With PBEsol + Landauer transport, we obtain for B at the Σ5 [001] symmetric tilt grain boundary with (310) boundary plane in fcc Ir (interstitial, 4.28 solute atoms per nm²) (remark: the same calculation in r2SCAN missed its lab check on pure metals' clean boundaries; may not be converged) a change in specific resistance relative to the clean grain boundary of -0.032 fΩ m², an area-specific resistance of 0.752 fΩ m², an average electron reflection coefficient of 60.7 % and a Landauer conductance per unit cross-sectional area of 0.8078 ×10¹⁵ S/m². With LAK + Landauer transport, we obtain for O_i at the bcc Mo Σ33 (-2 -13 5)/(-3 -3 2) asymmetric boundary (33.6°) (site ranked 3 of 90 from the most stable by a learned potential, 0.72 solute atoms per nm²) (remark: the same calculation in r2SCAN missed its lab check on pure metals' clean boundaries) a change in specific resistance relative to the clean grain boundary of 0.056 fΩ m², an area-specific resistance of 0.942 fΩ m², a mean reflection coefficient for electrons arriving from the (-2 -13 5) grain of 52.7 %, a mean reflection coefficient for electrons arriving from the (-3 -3 2) grain of 52.3 % and a Landauer conductance per unit cross-sectional area of 0.5571 ×10¹⁵ S/m². Calculations on Al_Ni at the Σ7 (321)[-111] STGB in CsCl-type NiAl (3.26 solute atoms per nm²) with PBEsol + Landauer transport (remark: the same calculation in r2SCAN missed its lab check on pure metals' clean boundaries; the solute changed the boundary's structure; may not be converged) yield a change in specific resistance relative to the clean grain boundary of -0.014 fΩ m², an area-specific resistance of 0.695 fΩ m², an average electron reflection coefficient of 42.2 % and a Landauer conductance per unit cross-sectional area of 0.6068 ×10¹⁵ S/m². With PBEsol + Landauer transport, we obtain for Mo substituting for Ni at the (110) twin boundary in MnP-type NiSi (1.47 solute atoms per nm²) (remark: the same calculation in r2SCAN missed its lab check on pure metals' clean boundaries; may not be converged) a change in specific resistance relative to the clean grain boundary of 0.41 fΩ m², an area-specific resistance of 1.56 fΩ m², an average electron reflection coefficient of 49.1 % and a Landauer conductance per unit cross-sectional area of 0.3142 ×10¹⁵ S/m². With LAK + Landauer transport, we obtain for Cl at the Σ13 (510)[001] symmetric tilt grain boundary in fcc Cu (substituting for Cu, 1.02 solute atoms per nm²) (remark: the same calculation in r2SCAN missed its lab check on pure metals' clean boundaries; may not be converged) a change in specific resistance relative to the clean grain boundary of 0.139 fΩ m², an area-specific resistance of 0.254 fΩ m², an average electron reflection coefficient of 22.3 % and a Landauer conductance per unit cross-sectional area of 0.8751 ×10¹⁵ S/m². With r2SCAN + Landauer transport, we obtain for interstitial O at the Σ11 (113)[1-10] symmetric tilt grain boundary in L12 Al3Sc (0.9 solute atoms per nm²) (remark: this method missed its lab check on pure metals' clean boundaries; may not be converged) a change in specific resistance relative to the clean grain boundary of 0 fΩ m², an area-specific resistance of 1.73 fΩ m², an average electron reflection coefficient of 49.8 % and a Landauer conductance per unit cross-sectional area of 0.2872 ×10¹⁵ S/m². Calculations on S at the Σ9 (221)[1-10] symmetric tilt grain boundary in fcc Rh (interstitial, 2.31 solute atoms per nm²) with r2SCAN + Landauer transport (remark: this method missed its lab check on pure metals' clean boundaries; may not be converged) yield a change in specific resistance relative to the clean grain boundary of 0.086 fΩ m², an area-specific resistance of 0.490 fΩ m², an average electron reflection coefficient of 52.5 % and a Landauer conductance per unit cross-sectional area of 1.071 ×10¹⁵ S/m². Calculations on Ta at the (10-11)[1-210] symmetric tilt grain boundary in hcp Ru (substituting for Ru, 7.6 solute atoms per nm²) with r2SCAN + Landauer transport (remark: this method missed its lab check on pure metals' clean boundaries; may not be converged) yield a change in specific resistance relative to the clean grain boundary of 0.428 fΩ m², an area-specific resistance of 0.712 fΩ m², an average electron reflection coefficient of 53.7 % and a Landauer conductance per unit cross-sectional area of 0.7537 ×10¹⁵ S/m². Calculations on P substituting for Al at the (211) twin boundary in θ-CuAl2 (2.71 solute atoms per nm²) with PBEsol + Landauer transport (remark: the same calculation in r2SCAN missed its lab check on pure metals' clean boundaries; may include another fault beside the boundary; may not be converged) yield a change in specific resistance relative to the clean grain boundary of 0.237 fΩ m², an area-specific resistance of 1.10 fΩ m², an average electron reflection coefficient of 52.2 % and a Landauer conductance per unit cross-sectional area of 0.4726 ×10¹⁵ S/m². Calculations on the Mo-on-Ru substitutional defect at a CsCl-type RuAl Σ5 (310)[001] symmetric tilt CSL boundary (3.55 solute atoms per nm²) with PBEsol + Landauer transport (remark: the same calculation in r2SCAN missed its lab check on pure metals' clean boundaries; may not be converged) yield a change in specific resistance relative to the clean grain boundary of 0.42 fΩ m², an area-specific resistance of 2.66 fΩ m², an average electron reflection coefficient of 77.7 % and a Landauer conductance per unit cross-sectional area of 0.2922 ×10¹⁵ S/m². Calculations on substitutional Cu on the Si site at the (112)[1-10] symmetric tilt grain boundary of C11b MoSi2 (1.22 solute atoms per nm²) with LAK + Landauer transport (remark: the same calculation in r2SCAN missed its lab check on pure metals' clean boundaries; may not be converged; sensitive to the cell, as the crystal has few channels) yield a change in specific resistance relative to the clean grain boundary of 20.5 fΩ m², an area-specific resistance of 36.9 fΩ m², an average electron reflection coefficient of 81.1 % and a Landauer conductance per unit cross-sectional area of 0.02197 ×10¹⁵ S/m². Calculations on P substituting for Si at the (131) twin boundary in C54 TiSi2 (2.74 solute atoms per nm², with a the shortest axis and c the longest) with PBEsol + Landauer transport (remark: the same calculation in r2SCAN missed its lab check on pure metals' clean boundaries; may not be converged) yield a change in specific resistance relative to the clean grain boundary of -0.060 fΩ m², an area-specific resistance of 1.86 fΩ m², an average electron reflection coefficient of 53.6 % and a Landauer conductance per unit cross-sectional area of 0.2886 ×10¹⁵ S/m².